Simulation summary

vdW-DF3-opt2 predicts that HfZrO4 (space group Pc) has an energy of mixing from HfO2 and ZrO2 in the Pca21 structure of 0.307 meV/atom.